Simulation summary

Task: estimate the HSE06-D3(BJ)//r2SCAN+rVV10 with a ωB97M-V cluster correction result for the reaction C2H4(g) → C2H4* (addition to dangling bonds; one C atom bonds to each site) at the two atoms of one dimer (bare Si and bare Si) on otherwise H-saturated Si(001)(2×1) (2.36 nm² cell) (remark: not checked against measurements).
Answer: pre-reaction adsorption energy, negative when bound -0.66 eV and reaction energy from separated reactants to product -2.44 eV

Q: What does RPBE//r2SCAN+rVV10 give for the etch step (*N)2(*NH)Si(NH2) + H2O(g) → (*N)(*NH)Si(NH2)(OH) + *NH (H2O breaking the Si-N back bond (to *N)) on a-Si₃N₄ (NH₂ areal density = 4.3 nm⁻², NH areal density = 4.3 nm⁻²) (at the Si that starts bonded to N at 1.71, N at 1.71, N at 1.81 and N at 1.85 Å, whose 1.85 Å bond breaks, 1.16 nm² cell) (remark: not checked against measurements; one patch of a glass that a learned potential made; one site of one small amorphous model; the surface is metastable, as it has a lower form)?
A: The initial-state adsorption energy Ead (negative for binding) is -0.19 eV.

Task: estimate the rev-vdW-DF2//r2SCAN+rVV10 result for the reaction SiH4(g) → SiH3* + H* (dissociative adsorption) at neighbouring atoms of two dimers in one row (bare Ge and bare Ge) on clean (001) surface of germanium with 2×1 periodicity (2.56 nm² cell) (remark: not checked against measurements).
Answer: pre-reaction adsorption energy, negative when bound -0.28 eV and reaction energy from separated reactants to product -0.98 eV

Task: estimate the r2SCAN+rVV10 result for the reaction SiH2Cl2(g) → SiHCl2* + H* (dissociative adsorption; SiHCl2 goes to the Si atom and H to the C atom) at an atom of a step's edge and the lower terrace's nearest (bare Si and bare C) on otherwise H-covered 4H-SiC(000-1) with bilayer steps (2.62 nm² cell) (remark: not checked against measurements).
Answer: pre-reaction adsorption energy, negative when bound -0.41 eV and reaction energy from separated reactants to product -3.53 eV

Q: What does rev-vdW-DF2//r2SCAN+rVV10 give for the etch step (*O)3Si(OH) + H2O(g) → (*O)2Si(OH)2 + *OH (H2O breaking the Si-O back bond) on SiO₂ (amorphous, free surface OH: 1.4 nm⁻²) (at the Si that starts bonded to O at 1.62, O at 1.64, O at 1.64 and O at 1.66 Å, whose 1.66 Å bond breaks, 1.45 nm² cell) (remark: not checked against measurements; one patch of a glass that a learned potential made; one site of one small amorphous model; the surface is metastable, as it has a lower form)?
A: The initial-state adsorption energy Ead (negative for binding) is -1.00 eV.

Q: What does HSE06-D3(BJ)//r2SCAN+rVV10 with a CCSD(T) cluster correction give for the reaction SiH3(g) + H* → SiH4(g) (abstraction by a radical) at a surface Ge atom next to Ge on Si(001)-2x1:H (2.36 nm² cell) (remark: not checked against measurements)?
A: The pre-reaction adsorption energy, negative when bound is -0.29 eV, the ΔE_rxn from the separated reactants to the separated products is -0.83 eV, the reaction energy from separated reactants to adsorbed products, before desorption is -1.11 eV and the desorption energy of the gaseous product is 0.28 eV.